[r²SCAN+rVV10//rev-vdW-DF2] C2H4/IrSi(011), Si-terminated, axes b < a < c (remark: the same calculation in rev-vdW-DF2 missed its lab check on binding energies): harmonic Gibbs free energy of adsorption at 10 Pa and 200 °C = -0.16 eV, harmonic Gibbs free energy of adsorption at 10 Pa and 300 °C = 0.09 eV, harmonic Gibbs free energy of adsorption at 10 Pa and 400 °C = 0.35 eV